- ordered GeTe$_{0.75}$Se$_{0.25}$, two-dimensional (2D) nanosheet: DFT (PBE) ionization potential 4.3 eV